Computed values

We ran B2GP-PLYP-D3(BJ)//ωB97X-D3(BJ) on the gas-phase dissociative ionization e⁻ + InMe2(SH) → InMe(SH) + CH3⁺ + 2 e⁻ (remark: not checked against measurements) and found that its thermochemical threshold energy at 0 K is 12.38 eV.